LaMgB3O7 (Cmme) | r2SCAN | electron effective mass for density of states calculations: 8.5 m_0 | effective density of states for electrons at room temperature: 6.3e+20 cm⁻³ | energy of the next conduction band above the lowest one: 0.00 eV | hole effective mass: 4.6 m_0 | mdh*: 8.8 m_0 | Nv at room temperature: 6.6e+20 cm⁻³
ordered Ta0.5Nb0.5W7 (Cmmm) | r2SCAN | abs(CQ) for Nb: 11.7 MHz | highest-frequency Nb NQR line: 1.88 MHz